## amorphous In3GaZn2O8 with an amorphous HfO2 overlayer, interstitial H (charge +1; 0.7 Å into the amorphous HfO2 from the interface; nearest its centre are H at 0.0 Å, O at 1.0 Å and O at 2.3 Å) in a stack
PBEsol on HSE06 geometries results
remark: atoms' shifts narrowly missed their lab check; one small model of the interface
initial-state shift in the 4f binding energy of one hafnium atom caused by the defect centered 3.3 Å away: 0.11 eV

## m-HfO2(001) with TiN(111) top and bottom electrodes, interstitial O (0.9 Å outside the electrode's outer plane; nearest its centre are O at 0.0 Å, Hf at 2.0 Å and Ti at 2.0 Å) in a stack
PBEsol on r2SCAN geometries results
remark: atoms' shifts narrowly missed their lab check; one small model of the interface
initial-state shift in the 4f binding energy of one hafnium atom caused by the defect centered 2.0 Å away: -0.21 eV
defect-induced initial-state Ti 2p binding-energy shift for one atom 2.0 Å from the defect center (lower-valued of 2 site types at that distance): 0.23 eV
defect-induced chemical shift of the titanium 2p binding energy (initial state, one atom, higher-valued of 2 environments at 2.0 Å from the defect centre): 0.44 eV
initial-state shift in the 2p binding energy of one titanium atom caused by the defect centered 2.1 Å away: 0.33 eV
initial-state shift in the 1s binding energy of one oxygen atom caused by the defect centered 2.5 Å away: -0.19 eV
change in N 1s binding energy on introducing the defect (initial-state model, 2-atom average at 2.7 Å from the defect centre): -0.02 eV

## HfO2/SiO2 bilayer on (001) silicon, O vacancy (charge 0; 3.5 Å into the amorphous HfO2 from the SiO2/HfO2 interface nearest the channel's upper face; nearest its centre are Hf at 2.0 Å, Hf at 2.0 Å and Hf at 2.2 Å) in a stack
PBEsol on HSE06 geometries results
remark: atoms' shifts narrowly missed their lab check; one small model of the interface
defect-induced initial-state Hf 4f binding-energy shift for one atom 2.0 Å from the defect center (lower-valued of 2 site types at that distance): -0.16 eV
defect-induced chemical shift of the hafnium 4f binding energy (initial state, one atom, higher-valued of 2 environments at 2.0 Å from the defect centre): -0.04 eV
initial-state shift in the 4f binding energy of one hafnium atom caused by the defect centered 2.2 Å away: -0.09 eV
initial-state shift in the 1s binding energy of one oxygen atom caused by the defect centered 2.5 Å away: 0.15 eV
change in O 1s binding energy on introducing the defect (initial-state model, 2-atom average at 2.6 Å from the defect centre): 0.10 eV
initial-state shift in the 1s binding energy of one oxygen atom caused by the defect centered 2.7 Å away: 0.12 eV

## Mo(110)/monoclinic HfO2(010)/Mo(110) with an excess of 5.6 O atoms nm⁻², interstitial O (1.5 Å outside the electrode's outer plane; nearest its centre are O at 0.0 Å, Hf at 2.0 Å and Mo at 2.0 Å) in a stack
PBEsol on r2SCAN geometries results
remark: atoms' shifts narrowly missed their lab check; one small model of the interface
initial-state shift in the 4f binding energy of one hafnium atom caused by the defect centered 3.4 Å away: 0.01 eV
initial-state shift in the 1s binding energy of one oxygen atom caused by the defect centered 3.5 Å away: 0.01 eV
initial-state shift in the 3d binding energy of one molybdenum atom caused by the defect centered 3.6 Å away: -0.01 eV
initial-state shift in the 1s binding energy of one oxygen atom caused by the defect centered 3.6 Å away: 0.05 eV